First-principles data

Calculations on Co$_{3}$PdNi$_{4}$ (Cm, #8) with GGA-PBEsol yield an energy of formation of 0.05 eV per atom. With r2SCAN-L, we obtain for PdPtS$_{4}$ (Pca2$_{1}$, #29) (remark: doubtful: it includes the strain energy of another functional's geometry) an energy of formation of -0.19 eV per atom.